Calculated properties

compound & space group & theory & result \\
\hline
La2Ni4CuSn3 & No. 115 & r²SCAN & La 5d PDOS per atom integrated over occupied states 2.2; centroid of the occupied La 5d PDOS (EF = 0) -2.36 eV; La 4f PDOS per atom integrated over occupied states 0.2; centroid of the occupied La 4f PDOS (EF = 0) -1.62 eV; Ni 3d PDOS per atom integrated over occupied states 8.9; centroid of the occupied Ni 3d PDOS (EF = 0) -1.61 eV \\
C15H11N5O & No. 2 & r2SCAN+rVV10 & C 2p PDOS per atom integrated over occupied states 2.8; barycentre of the filled part of the C 2p band referenced to the valence band edge Ev -4.83 eV; H 1s PDOS per atom integrated over occupied states 0.7; barycentre of the filled part of the H 1s band referenced to the valence band edge Ev -5.76 eV; O 2p PDOS per atom integrated over occupied states 3.8; barycentre of the filled part of the O 2p band referenced to the valence band edge Ev -5.92 eV \\
SrLaPd2As2 & No. 164 & r²SCAN & La 5d PDOS per atom integrated over occupied states 1.9; La 4f PDOS per atom integrated over occupied states 0.2; centroid of the occupied La 4f PDOS (EF = 0) -1.68 eV; Pd 4d PDOS per atom integrated over occupied states 9.4; centroid of the occupied Pd 4d PDOS (EF = 0) -2.93 eV; As 4s PDOS per atom integrated over occupied states 1.6 \\
LuGaSe2 & No. 166 & r2SCAN+rVV10 & Lu 5d PDOS per atom integrated over occupied states 1.9; Lu 4f PDOS per atom integrated over occupied states 14; barycentre of the filled part of the Lu 4f band referenced to the valence band edge Ev -5.88 eV; Ga 4s PDOS per atom integrated over occupied states 1.9; barycentre of the filled part of the Ga 4s band referenced to the valence band edge Ev -4.64 eV; Ga 4p PDOS per atom integrated over occupied states 1.0 \\
BaNi2F6 & P-31m & r2SCAN+U & Ba 5p PDOS per atom integrated over occupied states 6.0; barycentre of the filled part of the Ba 5p band referenced to the valence band edge Ev -9.81 eV; Ni 3d PDOS per atom integrated over occupied states 8.1; barycentre of the filled part of the Ni 3d band referenced to the valence band edge Ev -1.62 eV; F 2p PDOS per atom integrated over occupied states 5.8; barycentre of the filled part of the F 2p band referenced to the valence band edge Ev -2.96 eV \\
Y3Mg3Rh2Ir & No. 189 & r²SCAN & Y 4d PDOS per atom integrated over occupied states 2.1; centroid of the occupied Y 4d PDOS (EF = 0) -2.35 eV; Rh 4d PDOS per atom integrated over occupied states 8.7; centroid of the occupied Rh 4d PDOS (EF = 0) -2.33 eV; Ir 5d PDOS per atom integrated over occupied states 8.6; centroid of the occupied Ir 5d PDOS (EF = 0) -2.47 eV \\
Pr5NiPb3 & No. 193 & r²SCAN & Pb 6p PDOS per atom integrated over occupied states 3.0; centroid of the occupied Pb 6p PDOS (EF = 0) -1.64 eV \\
ScHf2P & Cmcm & r²SCAN & Sc 3d PDOS per atom integrated over occupied states 1.8; centroid of the occupied Sc 3d PDOS (EF = 0) -1.48 eV; Hf 5d PDOS per atom integrated over occupied states 3.2; centroid of the occupied Hf 5d PDOS (EF = 0) -1.91 eV; P 3p PDOS per atom integrated over occupied states 3.8; centroid of the occupied P 3p PDOS (EF = 0) -4.22 eV \\
Sc2Pt4AlSn & No. 38 & r²SCAN & Sc 3d PDOS per atom integrated over occupied states 1.8; centroid of the occupied Sc 3d PDOS (EF = 0) -2.68 eV; Pt 5d PDOS per atom integrated over occupied states 9.0; centroid of the occupied Pt 5d PDOS (EF = 0) -3.61 eV; Al 3p PDOS per atom integrated over occupied states 2.2; centroid of the occupied Al 3p PDOS (EF = 0) -3.83 eV \\
Ba3Fe2HfO8 & No. 164 & r2SCAN+U & O 2p PDOS per atom integrated over occupied states 5.2; barycentre of the filled part of the O 2p band referenced to the valence band edge Ev -2.03 eV \\
Rb3KMo2O8 & No. 164 & r²SCAN & Rb 4p PDOS per atom integrated over occupied states 6.0; barycentre of the filled part of the Rb 4p band referenced to the valence band edge Ev -8.43 eV; K 3p PDOS per atom integrated over occupied states 6.0; barycentre of the filled part of the K 3p band referenced to the valence band edge Ev -10.44 eV; Mo 4d PDOS per atom integrated over occupied states 3.5; barycentre of the filled part of the Mo 4d band referenced to the valence band edge Ev -2.91 eV \\
NpPd2Si2 & I4/mmm & r²SCAN & Si 3p PDOS per atom integrated over occupied states 2.8; centroid of the occupied Si 3p PDOS (EF = 0) -3.47 eV \\
Cs4AuSF & No. 107 & r2SCAN+rVV10 & Cs 5p PDOS per atom integrated over occupied states 5.9; barycentre of the filled part of the Cs 5p band referenced to the valence band edge Ev -8.53 eV; Au 5d PDOS per atom integrated over occupied states 10; barycentre of the filled part of the Au 5d band referenced to the valence band edge Ev -2.53 eV; S 3p PDOS per atom integrated over occupied states 5.4; barycentre of the filled part of the S 3p band referenced to the valence band edge Ev -0.18 eV \\
C8H13N2O5P & No. 7 & r2SCAN+rVV10 & O 2p PDOS per atom integrated over occupied states 4.8; barycentre of the filled part of the O 2p band referenced to the valence band edge Ev -3.20 eV; N 2p PDOS per atom integrated over occupied states 3.2; barycentre of the filled part of the N 2p band referenced to the valence band edge Ev -6.44 eV \\
TaWIr6 & No. 123 & r²SCAN & Ta 5d PDOS per atom integrated over occupied states 3.9; centroid of the occupied Ta 5d PDOS (EF = 0) -4.21 eV; W 5d PDOS per atom integrated over occupied states 4.8; centroid of the occupied W 5d PDOS (EF = 0) -4.34 eV; Ir 5d PDOS per atom integrated over occupied states 7.9; centroid of the occupied Ir 5d PDOS (EF = 0) -4.04 eV \\
C9H13NO3 & P-1 & r2SCAN+rVV10 & N 2p PDOS per atom integrated over occupied states 3.4; barycentre of the filled part of the N 2p band referenced to the valence band edge Ev -4.71 eV \\
HfCrB4 & No. 65 & r²SCAN & Hf 5d PDOS per atom integrated over occupied states 2.9; centroid of the occupied Hf 5d PDOS (EF = 0) -4.50 eV; Cr 3d PDOS per atom integrated over occupied states 5.1; centroid of the occupied Cr 3d PDOS (EF = 0) -3.00 eV; B 2p PDOS per atom integrated over occupied states 2.5; centroid of the occupied B 2p PDOS (EF = 0) -5.62 eV \\
Co8Ga & No. 139 & r²SCAN & Co 3d PDOS per atom integrated over occupied states 7.8; centroid of the occupied Co 3d PDOS (EF = 0) -2.87 eV; Ga 4s PDOS per atom integrated over occupied states 1.3; centroid of the occupied Ga 4s PDOS (EF = 0) -7.87 eV; Ga 4p PDOS per atom integrated over occupied states 2.8; centroid of the occupied Ga 4p PDOS (EF = 0) -4.42 eV \\
La4SnSiTe2 & P2/m & r2SCAN+rVV10 & La 5d PDOS per atom integrated over occupied states 2.0; centroid of the occupied La 5d PDOS (EF = 0) -1.92 eV; La 4f PDOS per atom integrated over occupied states 0.1; centroid of the occupied La 4f PDOS (EF = 0) -1.26 eV; Sn 5s PDOS per atom integrated over occupied states 1.3; centroid of the occupied Sn 5s PDOS (EF = 0) -6.35 eV \\
La5Cu4AuAl15 & No. 107 & r²SCAN & Au 5d PDOS per atom integrated over occupied states 9.5; centroid of the occupied Au 5d PDOS (EF = 0) -5.73 eV; Al 3p PDOS per atom integrated over occupied states 2.2; centroid of the occupied Al 3p PDOS (EF = 0) -2.96 eV \\
C13H17N3OS & No. 2 & r2SCAN+rVV10 & C 2p PDOS per atom integrated over occupied states 2.7; barycentre of the filled part of the C 2p band referenced to the valence band edge Ev -5.44 eV; H 1s PDOS per atom integrated over occupied states 0.7; barycentre of the filled part of the H 1s band referenced to the valence band edge Ev -5.64 eV; O 2p PDOS per atom integrated over occupied states 4.2; barycentre of the filled part of the O 2p band referenced to the valence band edge Ev -4.03 eV \\
C2H9AgN2O2 & No. 14 & r2SCAN+rVV10 & N 2p PDOS per atom integrated over occupied states 4.4; barycentre of the filled part of the N 2p band referenced to the valence band edge Ev -6.13 eV; H 1s PDOS per atom integrated over occupied states 0.5; barycentre of the filled part of the H 1s band referenced to the valence band edge Ev -6.70 eV \\
Ni9Rh2Cu & No. 123 & r²SCAN & Ni 3d PDOS per atom integrated over occupied states 8.8; centroid of the occupied Ni 3d PDOS (EF = 0) -2.29 eV; Rh 4d PDOS per atom integrated over occupied states 8.4; centroid of the occupied Rh 4d PDOS (EF = 0) -3.19 eV; Cu 3d PDOS per atom integrated over occupied states 9.7; centroid of the occupied Cu 3d PDOS (EF = 0) -3.00 eV \\
BiMnNbO5 & No. 2 & r2SCAN+U & Bi 6s PDOS per atom integrated over occupied states 1.7; barycentre of the filled part of the Bi 6s band referenced to the valence band edge Ev -9.11 eV; Bi 6p PDOS per atom integrated over occupied states 1.4; barycentre of the filled part of the Bi 6p band referenced to the valence band edge Ev -4.40 eV; Mn 3d PDOS per atom integrated over occupied states 5.1; barycentre of the filled part of the Mn 3d band referenced to the valence band edge Ev -2.21 eV \\